Mg5Ag3 (space group I4/mmm, #139) / r2SCAN meta-GGA / elastic stiffness constant C11 120 GPa / elastic stiffness constant C12 10.9 GPa / elastic stiffness constant C13 52.5 GPa / elastic stiffness constant C33 69.3 GPa / elastic stiffness constant C44 55.5 GPa / elastic stiffness constant C66 14.1 GPa
Cs2(C6HO4Cl2)2(C6H2O4Cl2)·6H2O (space group P-1, #2) / r2SCAN+rVV10 / elastic stiffness constant C45 1.6 GPa / elastic stiffness constant C46 1.0 GPa / elastic stiffness constant C56 0.2 GPa
MgMn2GaO6 (space group P1, #1) / r2SCAN+U / elastic stiffness constant C11 350 GPa / elastic stiffness constant C12 157 GPa / elastic stiffness constant C13 127 GPa / elastic stiffness constant C22 333 GPa / elastic stiffness constant C23 117 GPa / elastic stiffness constant C33 314 GPa
Ba2TeO5 (space group C2/c) / r2SCAN meta-GGA (remark: elastically unstable) / elastic stiffness constant C11 148 GPa / elastic stiffness constant C12 72.8 GPa / elastic stiffness constant C13 66.9 GPa / elastic stiffness constant C22 134 GPa / elastic stiffness constant C23 46.1 GPa / elastic stiffness constant C33 181 GPa